trigonal Li2SnN2 (space group No. 164) / DD-RSH-CAM / computed band gap 3.44 eV
alpha-SrSiO3 / evGW@r2SCAN / computed band gap 7.90 eV
cubic CsRbNaAlH6 (space group No. 216), +1% (001) biaxial strain / HSE06 hybrid DFT / computed band gap 3.16 eV
Ba3GaO5 (space group I4/mcm) / HSE06 hybrid DFT / electronic density of states near the Fermi level (within about 0.4 eV) 0.740 states/eV per atom